Computed values

When the reaction O-H* + B2H6 → O-B2H5* + H2 on dried amorphous SiO2, with strained, exposed Si and 1.4 free OH per nm² (1.45 nm² cell, gas at 10 Pa) is calculated with transition-state theory on ωB97M-V//r2SCAN+rVV10 (remark: r2SCAN+rVV10 missed its lab check on sticking probabilities; one patch of a glass that a learned potential made; other bonds change too; the slab has a lower form; with estimated vibrations), the log10 of the forward rate constant from the adsorbed state (s⁻¹) at 250 °C is 0.5. When an inhibitor layer of acetic acid (bound by AcOH + OH* → C2H3O2* + H2O) on wurtzite CoO(0001) with 5.7 bridging OH per nm² (a model of cobalt's native oxide) (1.40 nm² cell, 0.7 molecules per nm²) is calculated with r2SCAN+rVV10, the average oxygen–cobalt distance for the bonds that attach the adsorbate to the surface is 1.98 Å, the mean net Bader charge of the largest adsorbed fragment per molecule is -0.74 e and the supercell dipole moment change from the uninhibited surface, positive when the positive end points to the vacuum is 0.07 e Å. We ran r2SCAN meta-GGA on LaNi5P3 in Cmcm (r²SCAN geometry, a < c < b setting) and found that its ⟨vF⟩ is 2.51 ×10⁵ m/s. We ran ωB97X-D3(BJ) on gaseous WCl3Br (name: bromotrichlorotungsten) and found that its charge on the W atom from Hirshfeld population analysis (HPA) is 0.45 e, its Hirshfeld charge per Cl atom is -0.12 e, its charge on the Br atom from Hirshfeld population analysis (HPA) is -0.10 e, its Hirshfeld spin on W is 1.49, its Hirshfeld spin population on each Cl atom is 0.13 and its Hirshfeld spin on Br is 0.14. We ran r2SCAN+rVV10 on EtCOOH adsorbed on β-Si3N4(0001) with 6.0 F and 6.0 NH per nm² (molecular adsorption, coverage 0.67 nm⁻²) (remark: not checked against measurements) and found that its Ead (negative values indicate attraction to the surface) is -0.76 eV. We ran transition-state theory on optB88-vdW//r2SCAN+rVV10 (no better than guessing on published processes) on the initial uptake of MoO2Cl2 after the inhibitor dichlorodimethylsilane (100 Pa; a layer with a one-molecule gap in each cell wherever it stays) on clean W(110) vs. a-Si3N4 bearing 4.3 NH2/nm² and 4.3 NH/nm² (precursor partial pressure 10 Pa) (remark: r2SCAN+rVV10 missed its lab check on sticking probabilities; first steps on ideal surfaces, not a film's selectivity; one patch of a glass that a learned potential made; the slab has a lower form; this approach missed its lab check on selectivity; uptake on Si3N4 is rough; uptake on W(110) may be too high) and found that its lg of the substrate-to-substrate uptake rate ratio, W(110) divided by Si3N4, T = 250 °C is 3.0, its lg of the substrate-to-substrate uptake rate ratio, W(110) divided by Si3N4, T = 400 °C is 2.9 and its lg of the substrate-to-substrate uptake rate ratio, W(110) divided by Si3N4, T = 550 °C is 2.8. We ran r2SCAN ΔSCF on r2SCAN+rVV10 geometries on a C atom (bonded to 3 H and N; one of 6 alike) of gaseous tris(dimethylamino)silane (SiH(NMe2)3) (single molecule in vacuum) and found that its EB(C 1s) (E_vac = 0, calibrated to one experimental line) is 291.11 eV, its C 1s CLS relative to C coordinated to 4 H in an isolated CH4 molecule is 0.27 eV, its initial-state contribution to the C 1s core-level shift relative to C bonded to 4 H in gas-phase CH4 is 1.00 eV and its final-state contribution to the C 1s core-level shift relative to C bonded to 4 H in gas-phase CH4 is -0.73 eV. When an In atom (with a share of the trapped electrons; neighbours O at 2.12, 2.20 and 2.20 Å; nearest metal In at 2.88 Å; 5.23 Å from the defect) at interstitial H (charge -1; as a hydroxyl; nearest metals In at 2.5 Å, Ga at 2.5 Å, Ga at 2.6 Å, Zn at 2.6 Å and In at 3.1 Å) in underdense amorphous InGaZnO4 of density 5.53 g/cm³ is calculated with r2SCAN meta-GGA (remark: not checked against measurements; a learned potential made the glass; metals trap two of the electrons, and in HSE06 such forms are almost never as stable as charge +1; includes a lasting rearrangement of the glass; without the cell's charged background, about 0.2 eV higher per unit of positive charge; with the core hole its sign may differ), the initial-state In 1s core-level shift (CLS) from the mean In binding energy in the defect-free film is 0.27 eV and the In 1s binding energy shift in the initial-state approximation, relative to the same atom without the defect is -0.14 eV. When the electron-attachment-induced fragmentation of vapor-phase NbO(OH) into Nb(OH)⁻ and neutral O is calculated with CCSD(T)//ωB97X-D3(BJ) (remark: not checked against measurements; some of this molecule's thresholds have a large triples correction), the thermodynamic threshold energy at 0 K is 6.76 eV. When the reaction NH3(g) → NH2* + H* (dissociative adsorption) at the two atoms of one dimer (bare Ge and bare Ge) on otherwise H-terminated Si(001)-(2×1) (2.36 nm² surface cell) is calculated with transition-state theory on HSE06-D3(BJ)//r2SCAN+rVV10 (remark: r2SCAN+rVV10 missed its lab check on barriers), the log10(k/s⁻¹) from the adsorbed state at 800 °C is 6.7 and the log10(k/s⁻¹) from the adsorbed state at 1000 °C is 7.6. We ran vdW-DF2 on CoCp(CO)2 adsorbed on Mo(110), with half a layer of O in threefold hollows (2×1) (coverage 0.89 per nm², intact) (remark: not checked against measurements) and found that its Ead (negative values indicate attraction to the surface) is -0.25 eV. When the reaction Ru(chd)(CO)3 → RuC9H8O3* (in which its Ru-C bond parts; Ru(chd)(CO)3 = tricarbonyl(1,3-cyclohexadiene)ruthenium) on bare Pt(111) (1.07 nm² cell) is calculated with r2SCAN+rVV10 (remark: not checked against measurements; its electronic state is in doubt), the reaction energy from the separated reactants to the adsorbed products is -2.94 eV. When the TS1 structure on the aqueous-phase pathway for Si–N scission of Si(CH3)3-NHSiH3 (a molecular model of SiCN) by the HF2⁻ anion (3 further explicit waters, etchant at 1 mol/L, associative path; at this point: Si-F forms) is calculated with B3LYP-D4/C-PCM, the length of the Si–N bond to the leaving group is 1.912 Å, the abs(ν_imag) is 83 cm-1, the length of the forming Si–F bond is 2.572 Å and the entering group–reaction centre–leaving group angle is 171 deg. When BaNi2Al9 in P6/mmm (r2SCAN structure) is calculated with LAK + Boltzmann transport with a constant relaxation time (remark: the same calculation in r2SCAN missed its lab check on Hall coefficients for a constant mean free path; a component's sign depends on the scattering that is assumed), the weak-field ordinary Hall coefficient at 295 K with the magnetic field along the a axis is 5.48 ×10⁻¹⁰ m³/C, the low-field ordinary RH (295 K, H ∥ c) is 3.23 ×10⁻¹⁰ m³/C and the direction-averaged ordinary low-field Hall coefficient RH at 295 K (negative for electrons) is 4.73 ×10⁻¹⁰ m³/C. We ran r2SCAN meta-GGA on AlN (wurtzite), Dy content 8.33% of cation sites (unstressed, disorder represented by a single Al44Dy4N48 quasirandom cell) (remark: the same calculation in HSE06 missed its lab check; 4f levels left out) and found that its calculated band gap Eg (counting any defect levels) is 4.19 eV. We ran r2SCAN+rVV10 on the reaction NH3(g) → N(surface) + 3/2 H2(g) on N-covered Ni(100) at a coverage of 1.0 N atoms/nm², starting from the clean surface (0.96 nm² surface cell) (remark: this method missed its lab check; its electronic state is in doubt) and found that its average ΔE of reaction over the coverage range from zero to the present coverage is -0.19 eV.